Calculated properties

Q: What does PET-OMat-S (machine-learned potential) give for Sc6MgZnN2 (R32) (remark: doubtful)?
A: The mean atomic volume is 17.8 Å^3/atom.

Task: estimate the HSE06 result for Al3BP4 (R3m, rhombohedral).
Answer: effective mass of electrons 0.35 m_e

Q: What does PBE0 give for BaSc4O7 (Pmmn)?
A: The calculated minimum direct energy gap is 6.515 eV and the median optical transition energy is 10.38 eV.

Task: estimate the PBEsol result for K4NiPtSe4 (Cm, monoclinic).
Answer: formation energy from the elements -0.82 eV atom⁻¹

Q: What does LDA give for Hf3Pt2NiAl3 (P-62m, hexagonal)?
A: The N(E) within ~0.2 eV of E_F is 0.296 states/eV per atom.

Q: What does GW (G0W0 from r2SCAN) give for La2Sn2O7 pyrochlore (+3% uniaxial deformation along [110], cell otherwise fixed)?
A: The calculated band-gap energy is 4.28 eV.
Measurements on unstrained La2Sn2O7 (cubic, Fd-3m) find an optical gap of 3.93 eV (hydrothermal powder, 13 nm crystallites, from absorption edge, UV-vis diffuse reflectance).

Task: estimate the LDA result for Ge2TeSe6 (C2/m, monoclinic) ((010) in-plane biaxial strain of +0.8%).
Answer: calculated band-gap energy 0.00 eV

Task: estimate the HSE06 result for YTiZr6Cu4 (I4mm, tetragonal).
Answer: mean atomic volume 19.6 Å^3/atom

Task: estimate the r2SCAN result for CuPbF6 (P-31c).
Answer: N(E) within ~0.4 eV of E_F 0.271 states/eV per atom, spin polarisation near the Fermi level -97.87 % and largest atomic spin magnetic moment 0.867 μB

Q: What does PBEsol give for LiAg2NbSe4 (P-42m, tetragonal) (remark: without LO-TO splitting)?
A: The highest phonon wavenumber at q = 0 (without LO–TO splitting) is 404 1/cm.

Q: What does SevenNet-l3i5 (machine-learned potential) give for RbClF (I4/mmm, tetragonal)?
A: The formation energy from the elements is -1.85 eV atom⁻¹.

Q: What does PBEsol give for GaIn3P3As (Pm, monoclinic)?
A: The calculated minimum direct energy gap is 0.221 eV.